DFT results

Ti₅VRh₆ in #71, (001) slab, film thickness 12.1 Å / r²SCAN / electron work function: 4.29 eV
CsIF₆ in #148, (112̄0) slab, film thickness 16.2 Å / r²SCAN+SOC / computed lowest direct band-gap energy E_dir: 4.269 eV
TiTaNiAu in #99 / GGA-PBEsol / electronic density of states near the Fermi level (within about 0.4 eV): 0.538 states/eV per atom
WC-type ZrTe, calcium incorporated on the zirconium sublattice (CaZr), doped with 12.5% calcium / r²SCAN / electronic density of states near the Fermi level (within about 0.4 eV): 0.542 states/eV per atom
AuAsO₄ in #82 / DD-RSH-CAM / computed electronic band gap: 5.02 eV
Ba₂Pd₆GaAs in #166 / r²SCAN / unit-cell parameter a: 6.667 Å / c lattice constant: 17.08 Å / ρ_calc: 8.015 g/cm³ / average distance from each atom to its closest neighbor: 2.621 Å / min. internuclear distance: 2.445 Å
ZrTiGe in #139, (001) slab, film thickness 7.4 Å / GGA-PBEsol / electron work function: 3.29 eV
Sn₄GeS₅Se₅, neutral sulfur vacancy defect (VS) (site 2 of 5) in a sheet, 30-atom host supercell / r²SCAN+rVV10 (remark: doubtful) / E_vac − E_CBM: 5.21 eV